With r2SCAN meta-GGA, we obtain for Ta3NbCo12 [Im-3m] a formation energy from the elements of -0.06 eV per atom.
Calculations on trigonal strontium iron oxide (SrFe2O6) [#162] with r2SCAN meta-GGA (remark: not the ground state) yield a formation energy from the elements of -1.75 eV per atom.